Compound; Symmetry; Functional; Calculated direct gap Eg,dir [eV]
monoclinic AlCuSe₃Zn; #8; HSE06 hybrid DFT; 1.127